DFT results

At the r2SCAN+rVV10 level, a free-standing (-111) film of 5 cation layers cut from monoclinic (P21/c) Hf0.5Zr0.5O2 (Hf and Zr in alternate planes, with 4 × (O replaced by NH) on each face per 44 Å² cell) (remark: not checked against measurements; sensitive to the arrangement of H) shows a d_1,2 (cation layers numbered from the higher-E_vac surface) of 3.129 Å, a d_2,3 (cation layers numbered from the higher-E_vac surface) of 3.163 Å, a d_3,4 (cation layers numbered from the higher-E_vac surface) of 3.156 Å and a d_4,5 (cation layers numbered from the higher-E_vac surface) of 3.125 Å.

According to r2SCAN+rVV10, a slab model of the monoclinic HfO2 (010) surface (P21/c, free-standing, 6 cation layers) (HF coverage of 2 per 26 Å² on each side) (remark: not checked against measurements) has a cation layer 1–2 spacing (surface layer = 1, avg. of both sides) of 2.591 Å, a cation layer 2–3 spacing (surface layer = 1, avg. of both sides) of 2.594 Å and a cation layer 3–4 spacing (surface layer = 1, avg. of both sides) of 2.590 Å.

At the r2SCAN+rVV10 level, a free-standing (011) film of 8 cation layers cut from non-polar orthorhombic (Pbcn) ZrO2 (indexed on a 5.0 × 5.6 × 5.2 Å cell, with 2 H2O taken up on each face per 38 Å² cell) (remark: not checked against measurements; the Pbcn crystal isn't quite a minimum; it may have no barrier to the lower form; only metastable) shows a cation layer 1–2 spacing (surface layer = 1, avg. of both sides) of 1.825 Å, a cation layer 2–3 spacing (surface layer = 1, avg. of both sides) of 1.912 Å, a cation layer 3–4 spacing (surface layer = 1, avg. of both sides) of 1.897 Å and a cation layer 4–5 spacing (surface layer = 1, avg. of both sides) of 1.911 Å.